monoclinic PtTaS3Se [Pm], 2D form, 1-layer by r2SCAN → work function 5.00 eV
arsenopyrite FeAsS, (001) slab, 7.8 Å slab by LDA (remark: doubtful) → work function 5.08 eV
tetragonal Ti5Te4 [I4/m], (001) slab, 5.6 Å slab by optB88-vdW → work function 4.07 eV
orthorhombic NiCoFe2B2 [Fmm2], (110) slab, 7.2 Å slab by PBE → work function 4.47 eV
tetragonal NiAuLi2O4 [I-4m2], (100) slab, 6.5 Å slab by PBE → work function 4.82 eV
hexagonal TiZrGe2 [P-6m2], (11-20) slab, 7.9 Å slab by PBEsol → work function 4.20 eV
ZrTiN2 [R-3m], (11-20) surface, 9.3 Å film by LDA → work function 3.06 eV
orthorhombic NiLaC2 [Amm2], (010) slab, 4.6 Å slab by PBE → work function 3.31 eV
CaF2-type CoSi2, (111) slab, 9.2 Å slab by LDA → work function 5.30 eV; vs experiment: CoSi2 (Fm-3m): work function = 4.4 eV (approximate mid-value of reported values)
orthorhombic Pt2GeSi [Pmn21], (100) slab, 7.2 Å slab by PBE → work function 4.77 eV
monoclinic Al3Rh2Ir [C2/m], (001) slab, 19.0 Å slab by PBE → work function 4.72 eV
orthorhombic Ag3Sb [Pmmn], (100) slab, 9.8 Å slab by PBE → work function 4.36 eV
WTe2, Re substituting for W in a sheet, 1 in 12 by PBEsol → work function 3.62 eV
orthorhombic MnW [Cmm2], (010) slab, 4.2 Å slab by PBE → work function 4.72 eV
monoclinic Ru2GeSi [P21], (001) slab, 9.7 Å slab by PBE → work function 4.53 eV
SnGeSe4, indium substituting for germanium (In_Ge) in a sheet, dopant: In, 16.7% by LDA → work function 6.07 eV
CaCO, (100) film, about 9 Å thick by PBEsol → work function 2.66 eV
HfSi2, (001) film, about 9 Å thick by r2SCAN → work function 4.40 eV
L10 ZnPt, (110) slab, 10.2 Å slab by revPBE → work function 4.52 eV
AuCu3-type Pd3La, (111) slab, 4.8 Å slab by PBEsol → work function 3.44 eV
CoCuAl2 [P4/mmm], (110) surface, 6.1 Å film by PBEsol → work function 4.78 eV
orthorhombic AlGa [Aem2], (100) slab, 18.3 Å slab by PBEsol → work function 4.24 eV
orthorhombic PdCo [Pmmm], (110) slab, 4.2 Å slab by optB88-vdW → work function 5.18 eV
orthorhombic GaCa [Cmcm], (100) slab, 3.9 Å slab by PW91 → work function 1.44 eV